{"compound": "amorphous Ga-Zn-O with Ga:Zn = 1:1", "system": "Zn atom (bonded to 4 O; 2.23 Å from the defect) at interstitial H (charge -1; as a hydroxyl; nearest metals Zn at 2.2 Å, Ga at 2.5 Å, Zn at 2.5 Å, Zn at 2.7 Å and Ga at 3.0 Å)", "method": "HSE06 on r2SCAN geometries", "remark": "such values missed their lab check; a learned potential made the glass; metals trap two of the electrons", "quadrupole coupling C_Q of ⁶⁷Zn [MHz]": 18.8}
{"compound": "amorphous Ga-Zn oxide (Ga:Zn = 1:5)", "system": "Zn atom (bonded to 4 O at 1.96 to 2.01 Å), defect-free, quenched sample 6", "method": "LAK on r2SCAN geometries", "remark": "such values missed their lab check; a learned potential made the glass; the sign means little, as η is near 1", "quadrupole coupling C_Q of ⁶⁷Zn [MHz]": -11.5}
{"compound": "amorphous Ga-Zn oxide (Ga:Zn = 1:2)", "system": "Zn atom (bonded to 4 O; 2.26 Å from the defect) at an O vacancy (charge +2; the missing O was bonded to 1 Ga and 3 Zn; nearest metals Ga at 1.8 Å, Zn at 2.2 Å, Zn at 2.3 Å, Zn at 2.3 Å and Zn at 3.1 Å)", "method": "DFT-r2SCAN", "remark": "such values missed their lab check; a learned potential made the glass", "quadrupole coupling C_Q of ⁶⁷Zn [MHz]": 45.0, "field-gradient asymmetry η": 0.23}
{"compound": "amorphous In-Zn-O with In:Zn = 1:2", "system": "Zn atom (bonded to 4 O and 1 H; to 4 O without the defect; 1.70 Å from the defect) at an O vacancy holding one H (charge -1; as H on metal; the missing O was bonded to 4 Zn; nearest metals Zn at 1.6 Å, Zn at 1.6 Å, Zn at 1.8 Å, Zn at 2.1 Å and Zn at 3.3 Å)", "method": "LAK on r2SCAN geometries", "remark": "such values missed their lab check; a learned potential made the glass; it may ionize in a larger cell; metals trap two of the electrons, and in HSE06 such forms are almost never as stable as charge +1", "quadrupole coupling C_Q of ⁶⁷Zn [MHz]": 21.1}